Computed values

At the the study of adsorption in HSE06+D4 (starting from r²SCAN's structures) level, the LaAg$_{2}$Bi$_{2}$ (001) surface (space group P4/nmm, tetragonal) shows an E$_{ads}$(H) from HSE06+D4 of -0.17 eV, an E$_{ads}$(S) from HSE06+D4 of -0.68 eV and a HSE06-D4 adsorption energy of H relative to that of S of 0.51 eV. At the r2SCAN level, Pb2O(SO4) (space group C2/m) shows a calculated density of 6.95 g/cm³, a formation energy with respect to competing phases of -13 meV per atom and an E$_{coh}$ per atom of 4.34 eV atom⁻¹. In experiments on Pb2O(SO4) (C2/m), the density is 6.92 g/cm³ (lanarkite, single crystal, flotation).